Calculated properties

Q: What does GGA-PBE give for TaSe4 (space group P4/mcc)?
A: The density of states within about 0.4 eV of the Fermi level is 0.270 states/eV per atom.

Task: estimate the rev-vdW-DF2 result for a neutral N vacancy (next to 6 Mo) in WMo3N4 (space group P-6m2) (32-atom cell).
Answer: density of states within about 0.4 eV of the Fermi level 0.427 states/eV per atom

Q: What does r²SCAN give for rubidium at the potassium position in tetragonal K1 Mn1 P1 (space group P4/nmm, tetragonal) (25% Rb-doped, under -1.5% (001) epitaxial strain) (remark: not the ground state)?
A: The density of states within about 0.4 eV of the Fermi level is 0.595 states/eV per atom, the spin polarisation near the Fermi level is -19.80 %, the net spin moment of the cell is 8.861 μB and the largest spin moment on one atom is 2.241 μB.

Task: estimate the RPBE result for cubic Cd13 K1 (space group Fm-3c, cubic) (remark: doubtful: the k-mesh, or the interpolation on it, may be too coarse).
Answer: density of states within about 0.4 eV of the Fermi level 0.222 states/eV per atom

Q: What does r²SCAN+rVV10 give for molybdenum at the tungsten position in trigonal S2 Se2 Sn1 W1 (space group P3m1, trigonal) (1 of 4 replaced)?
A: The density of states within about 0.4 eV of the Fermi level is 0.147 states/eV per atom.

Task: estimate the GGA-PBE result for cubic Ni (space group Fm-3m, cubic) (remark: doubtful: the average over energy may be far from the value at the Fermi level itself, and can even change the other way).
Answer: density of states within about 0.4 eV of the Fermi level 1.549 states/eV per atom

Q: What does GGA-PBE give for nitrogen at the carbon position (site 2 of 2) in rhombohedral C1 Ge1 Si2 (space group R3m, rhombohedral) (1 of 8 replaced)?
A: The density of states within about 0.4 eV of the Fermi level is 0.220 states/eV per atom.

Q: What does LDA give for tetragonal C2 Hf1 Nb1 (space group P4/mmm, tetragonal)?
A: The density of states within about 0.4 eV of the Fermi level is 0.286 states/eV per atom.